Simulation summary

Crystal, Symmetry, Theory, Electron-phonon coupling parameter, Electron mean free path λ (300 K) [nm]
Ba2SrCa, Cmmm, r2SCAN, 0.268, 8.981